compound & space group & case & functional & remark & result \\
\hline
PtNi7 & P-6m2 & +2.4% biaxial strain in the (0001) plane & hybrid DFT (HSE06) & doubtful: the cells may be in different spin or electronic states, so their differences needn't come from the stated change & density of states within about 0.2 eV of the Fermi level 0.449 states/eV per atom; spin polarisation near the Fermi level -57.91 %; largest spin moment on one atom 1.066 μB \\
C$_{5}$RuSe$_{5}$ & C2/c & at 8 GPa & hybrid DFT (HSE06) & - & calculated band gap 0.92 eV \\
In$_{2}$Ga$_{2}$P$_{3}$Sb & Cm & +3% biaxial strain in the (010) plane & DFT (PBEsol) & - & longest distance from In to its first shell of neighbours 2.760 Å; strain normal to the (010) plane -2.097 % \\
ilmenite-type ZnGeO$_{3}$ & R$\bar{3}$ & +3% shear strain between [1-100] and [0001] & DFT (PBEsol) & doubtful & hole mass (harmonic mean over directions) 2.240 m_e \\
CrMnAl$_{2}$ & P4/mmm & - & hybrid DFT (HSE06) & doubtful; without LO-TO splitting & highest zone-center phonon 284 cm⁻¹ \\
Ba$_{2}$SnTiO$_{6}$ & P4/mmm & started as Pmm2 & SCAN & - & calculated smallest direct gap 3.275 eV \\
Ag$_{4}$AlGa$_{3}$S$_{8}$ & C2 & - & DFT (PBEsol) & - & hole mass (harmonic mean over directions) 0.428 m_e \\
Ca$_{3}$N$_{2}$ & P6$_{3}$/mmc & - & GLLB-SC & - & hole mass (harmonic mean over directions) 2.232 m_e \\
LiTlO & Pmmn & - & hybrid DFT (HSE06) & - & elastic Debye temperature 163.2 K \\
AgAlS$_{2}$ & Ama2 & - & PET-OMAD-S (machine-learned potential) & - & formation energy -0.67 eV per atom \\
Na3Sc3Ga2N6 & P-6 & -0.8% biaxial strain in the (0001) plane & DFT (r2SCAN) & - & volume 13.2 Å³ per atom \\
TiMoCo$_{6}$ & P4/mmm & P4/mmm order with 67% unlike pairs & EAM (force field) & - & energy relative to the Fm-3m order 5.560 meV/atom \\